Calculated properties

According to PET-OMat-S (machine-learned potential), CsHg2TlTe4 (I222, #23) has a polycrystalline shear modulus in the Voigt-Reuss-Hill approximation of 4.31 GPa, a Hill-averaged Young's modulus of 11.02 GPa, a Poisson's ratio ν_H in the Hill approximation of 0.278, a v_L (polycrystal) of 1.561 km s⁻¹, a shear sound speed (polycrystalline) of 0.866 km s⁻¹ and a Debye temperature Θ_D from the average sound velocity of 80.70 K.